Calculated properties

With r2SCAN+rVV10, we obtain for P63/mmc Ti2AlN(0001) on C2/c ZnSiO3(100) an interface dipole potential step ΔV of 2.43 eV.